A copper dopant on a gold site (5-fold site) in Ga$_{4}$Au$_{3}$IrLa$_{2}$ in C222, No. 21 (site fraction 1/9) was studied in PBEsol, where its energy of substitution equals 0.62 eV.

Within r²SCAN+rVV10, a cobalt dopant on a niobium site in A15 triniobium aluminide in Pm$\bar{3}$n, No. 223 (site fraction 1/24) is found to have an energy of substitution of 0.38 eV.

Within BLYP, a bismuth dopant on a silicon site (site 1 of 2) in β-B$_{3}$Si (site fraction 1/16) (remark: doubtful: it includes the strain energy of another functional's geometry) is found to have an energy of substitution of 3.02 eV.

A bismuth dopant on a tin site (site 7 of 8) in ordered Sn$_{0.5}$Ge$_{0.1875}$Si$_{0.3125}$ in Pm, No. 6 (site fraction 1/16) was studied in r2SCAN, where its energy of substitution equals 0.73 eV.

A gallium dopant on an aluminum site in delafossite silver aluminum oxide in R$\bar{3}$m, No. 166 (site fraction 1/7) was studied in PBEsol, where its energy of substitution equals 2.96 eV.

An iron dopant on a nickel site in nickel difluoride in Cmmm, No. 65 (site fraction 1/8) was studied in r2SCAN, where its energy of substitution equals -0.33 eV.

A gallium dopant on an aluminum site in AlAuLu in P31m, No. 157 (site fraction 1/9) was studied in HSE06 (remark: doubtful: it includes the strain energy of another functional's geometry), where its energy of substitution equals 0.07 eV.

Within PET-OMat-S (machine-learned potential), Ir substituting for Ni in ZrNi2Si2 in I4/mmm (1 in 10) is found to have an energy of substitution of -0.08 eV.

Within BEEF-vdW, an aluminum dopant on an arsenic site in Sb$_{2}$AsS$_{2}$ in C2/m, No. 12 (site fraction 1/6) is found to have an energy of substitution of 0.73 eV.

A zirconium dopant on a titanium site (site 2 of 2) in Al$_{5}$MoTi$_{2}$ in P4/mmm, No. 123 (site fraction 1/8) was studied in HSE06, where its energy of substitution equals 0.26 eV.

Within r²SCAN+rVV10, a gallium dopant on a zinc site (site 3 of 4) in Zn$_{4}$Cd$_{4}$S$_{7}$Se in P3m1, No. 156 (site fraction 1/12) (remark: doubtful: it includes the strain energy of another functional's geometry) is found to have an energy of substitution of 1.57 eV.

Within r²SCAN+D3(BJ)-ATM, a cadmium dopant on an indium site (6-fold site) in In$_{3}$S$_{4}$ in I4$_{1}$/amd, No. 141 (site fraction 1/12) is found to have an energy of substitution of -0.74 eV.

A bismuth dopant on an antimony site (13-fold site) in Fe$_{3}$Ti$_{2}$Sb$_{2}$ in R3m, No. 160 (site fraction 1/8) was studied in LDA (remark: doubtful: it includes the strain energy of another functional's geometry), where its energy of substitution equals 1.58 eV.

A gold dopant on a silver site in AgY$_{4}$ in I4/m, No. 87 (site fraction 1/5) was studied in r²SCAN+SOC, where its energy of substitution equals -1.30 eV.

Pt substituting for Sn in chalcopyrite ZnSnP2 in I-42d (1 in 10) was studied in r2SCAN, where its energy of substitution equals 1.19 eV.

Within PBEsol, a bismuth dopant on a silicon site (site 6 of 7) in Si$_{7}$C$_{3}$Ge$_{4}$ in P1, No. 1 (site fraction 1/14) is found to have an energy of substitution of 1.78 eV.

Within MACE-MPA-0 (machine-learned potential), a tin dopant on an aluminum site in AlIr$_{3}$V$_{2}$ in P4/mmm, No. 123 (site fraction 1/4) is found to have an energy of substitution of 2.44 eV.

Sn substituting for Ga (site 2 of 2) in Ga3Al5P8 in Amm2 (1 in 6) was studied in PBEsol (remark: doubtful), where its energy of substitution equals 1.58 eV.

Within r²SCAN+rVV10, a gold dopant on a palladium site in Al$_{2}$Cu$_{2}$PdFeHf$_{2}$ in Pmm2, No. 25 (site fraction 1/4) (remark: doubtful: it includes the strain energy of another functional's geometry) is found to have an energy of substitution of 0.52 eV.

A tin dopant on an indium site in indium(III) arsenate in Cmcm, No. 63 (site fraction 1/8) was studied in PBEsol, where its energy of substitution equals 0.76 eV.

Within r2SCAN, an yttrium dopant on a magnesium site in akimotoite (magnesium metasilicate) in R$\bar{3}$, No. 148 (site fraction 1/8) is found to have an energy of substitution of 3.54 eV.

An indium dopant on a tin site (site 1 of 2) in Sn$_{3}$Ta$_{2}$Se$_{10}$ in P$\bar{1}$, No. 2 (site fraction 1/6) was studied in PET-OMat-S (machine-learned potential) (remark: doubtful: it includes the strain energy of another functional's geometry), where its energy of substitution equals -0.01 eV.

Within PET-OMAD-S (machine-learned potential), an antimony atom occupying a tellurium lattice site (site 4 of 4) in HfSnTe4 in Cmc21 (1 out of 24) (remark: doubtful: it includes the strain energy of another functional's geometry) is found to have an energy of substitution of 0.68 eV.

A bismuth dopant on an arsenic site in SC16 gallium(III) arsenide (site fraction 1/16) was studied in r2SCAN, where its energy of substitution equals 1.09 eV.

A cadmium dopant on a zinc site in InZnPS in R3m, No. 160 (site fraction 1/7) was studied in r2SCAN, where its energy of substitution equals 0.07 eV.

Al substituting for Si in TiNb2Si2 in P4/mbm (1 in 12) was studied in r2SCAN, where its energy of substitution equals 0.93 eV.

A platinum dopant on a silicon site in ditantalum silicide in I4/mcm, No. 140 (site fraction 1/8) was studied in BLYP (remark: doubtful: it includes the strain energy of another functional's geometry), where its energy of substitution equals -0.21 eV.

Within r²SCAN+rVV10, a cobalt dopant on a ruthenium site in CsCl-type ruthenium aluminide (site fraction 1/16) is found to have an energy of substitution of 0.39 eV.

Zr substituting for Ta in Ca2LaTaO6 in R-3 (1 in 7) was studied in r²SCAN+D3(BJ)-ATM, where its energy of substitution equals 1.87 eV.

Within HSE06, a sodium dopant on a calcium site in perovskite calcium tin oxide (site fraction 1/8) (remark: doubtful: it includes the strain energy of another functional's geometry) is found to have an energy of substitution of 5.88 eV.

An arsenic dopant on a germanium site (site 5 of 6) in Ge$_{6}$C in C2/m, No. 12 (site fraction 1/24) was studied in PET-OMAD-S (machine-learned potential), where its energy of substitution equals 0.22 eV.

Within PBEsol, a silver dopant on a palladium site in RhPdBaGe$_{2}$ in I$\bar{4}$m2, No. 119 (site fraction 1/5) is found to have an energy of substitution of 1.37 eV.